DFT results

## Sc2InAlN4 (space group Cmmm)
PBEsol results
transverse wave speed cT in a polycrystalline solid: 5.122 km s⁻¹
Debye characteristic temperature from elastic data: 761.8 K